First-principles data

Crystal & Symmetry & System & Theory & Remark & Result \\
\hline
gas-phase reaction MoO2Br2 + Si(OH)(NH2)3 → MoO(OSi(NH2)3)(OH)Br2 & - & second reactant: a molecular model of a silanol on nitride; surface modeled: silicon nitride & PBE0-D3(BJ)//ωB97X-D3(BJ) & not checked against measurements; another of the model's groups binds in the highest saddle, which may lie too low; part of the path wasn't followed, so the barrier may be higher & activation enthalpy at 298 K (from separated reactants, singlet path) 7.6 kJ/mol \\
low-density non-crystalline InGaZnO₄ (mass density 5.24 g/cm³) & - & In atom (bonded to 5 O at 2.10 to 2.19 Å), quenched sample no. 5, free of defects & HSE06 on r2SCAN geometries & such values missed their lab check, which had only other elements; a learned potential made the glass & quadrupole coupling C_Q of ¹¹⁵In -156 MHz \\
β-Si3N4 & P63/m & interstitial N, charge +1, on the N site with 3 Si at 1.73 Å & r²SCAN & such values missed their lab check; the frozen core may make Si's shifts 10 to 20% too large & initial-state Si 2p binding-energy shift from the perfect crystal (one atom 1.8 Å from the defect's centre) 0.67 eV; initial-state Si 2p binding-energy shift from the perfect crystal (one atom 1.9 Å from the defect's centre) 1.07 eV; initial-state Si 2p binding-energy shift from the perfect crystal (one atom 2.8 Å from the defect's centre) 0.75 eV; initial-state Si 2p binding-energy shift from the perfect crystal (mean over 2 atoms 3.2 Å from the defect's centre) 0.66 eV \\
hydrogenated amorphous silicon carbide (a-SiC:H, 42 at.% H, Si₄₀C₄₄H₆₀ cell) & - & reaction Si-CH3 + H2O → Si-OH + CH4 of one molecule with one Si-CH3 bond, for a single Si–C bond of 1.88 Å chosen as representative, the attacked Si having 1 H and 3 C nearest neighbours and the leaving C having 3 H and 1 Si, at 109°, 111° and 115° to the bond & rev-vdW-DF2 on r2SCAN+rVV10 geometries & the same calculation in r2SCAN+rVV10 missed its lab check on reaction energies; the glass is a bond-switching model & reaction energy (from the free gas and the empty glass, with the by-product removed to the gas, negative if favourable) -1.22 eV \\